First-principles data

According to RPBE ΔSCF on r2SCAN+rVV10 geometries, a surface W atom (bonded to 10 W, and to O of the adsorbate; level with the adsorbate-free surface's top heavy atom; one of 2 alike) beside the adsorbed product of the step H2O → OH* + H* (H2O dissociates at a bond to H) on bare W(110) (coverage 0.88 per nm²) (remark: its lab check passed, but had no case like this; the product may have lower forms) has a W 4f7/2 binding energy (referenced to the Fermi level, calibrated to one measured line) of 31.28 eV and a W 4f7/2 BE shift from the substrate signal of -0.11 eV.